DFT (LDA) run on Zr5TaGe4 in P4/m finished: DOS within ~0.4 eV of E_F = 0.649 states/eV per atom
SevenNet-l3i5 (machine-learned potential) run on Cr4Ga in I4/m finished: lowest Γ-point phonon frequency excluding acoustic modes (imaginary reported as negative) = 99.55 cm-1
rigid-ion Morse (force field) run on orthorhombic perovskite CaTiO3 (001), film 8.0 angstroms in thickness finished: surface energy per unit area = 1.7 J/m²
DFT-r2SCAN run on Fe2PtPd in P2/m finished: DOS within ~0.4 eV of E_F = 0.598 states/eV per atom, spin polarization P close to the Fermi level = -53.73 %, largest local spin magnetic moment μ_spin = 3.194 μ_B
DFT-r2SCAN run on Pd2Ga2Al, slab cut parallel to the (10-10) plane, ca. 11 Å thick, in the ordered crystal's own setting, outermost Ga sites occupied by Sn finished: DOS within ~0.2 eV of E_F = 0.404 states/eV per atom
DFT-PBEsol run on Mn2ZrGe2 in I4/mmm, (100) surface, 5.6 Å film (remark: doubtful) finished: DOS within ~0.2 eV of E_F = 0.897 states/eV per atom
DFT-HSE06 run on ordered Ga0.8Al0.2N in Imm2, O-for-N substitution (next to 4 Ga), substitution level 1/25 finished: calculated largest energy gap near the Fermi level = 3.157 eV, calculated gap between the highest occupied and lowest unoccupied levels = 0.000 eV; vs lab value: Ga0.8Al0.2N (alloy, P63mc): optical gap 3.88 eV (film, 298 K, n-type, on sapphire, transmission cut-off near 320 nm, optical transmission)
DFT-r2SCAN run on BaHgAsF in P4/nmm finished: lattice constant a = 4.485 Å, cell parameter along the c axis = 9.310 Å, density = 7.658 g/cm³, ⟨d_NN⟩ = 2.742 Å, min. internuclear distance = 2.664 Å
vdW-DF2 run on SrCuAs (11-20) in P-6m2, film 8.3 angstroms in thickness finished: EA = 3.5 eV
HSE12s run on SrAuP (010) in Cmc21, film 11.5 angstroms in thickness finished: EA = 3.8 eV
r²SCAN+rVV10 run on CaMg2S3 in Immm, neutral Cu interstitial, 30-atom cell, from the pure elements finished: energy of formation = 3.5 eV
DFT-HSE06 run on RbBS2 in R-3c finished: formation enthalpy = -1.0 eV per atom
r²SCAN0 run on chalcopyrite CdSnAs2 in I-42d (remark: doubtful) finished: calculated largest energy gap near the Fermi level = 1.021 eV, calculated gap between the highest occupied and lowest unoccupied levels = 1.021 eV; vs lab value: band gap 0.26 eV (chalcopyrite)
HISS run on Ta2NbMoB4 in Amm2 finished: DOS within ~0.4 eV of E_F = 0.247 states/eV per atom
rev-vdW-DF2 run on BaTl2O2 in R-3m (remark: doubtful: it relaxed to a cell whose proportions differ from the given one's by over 8%) finished: volume per atom = 23 Å3/atom
WC run on ordered BeSe0.5Te0.5 (110) in I-42d, film 11.4 angstroms in thickness finished: EA = 1.9 eV